crystal & space group & case & method & remark & highest spin moment of any atom [μ_B] \\
\hline
CuVI$_2$F & C2/m, no. 12 & at 6 GPa & r2SCAN & doubtful: differences from other cells or methods may come from unequal k-meshes, smearings or other settings & 1.967 \\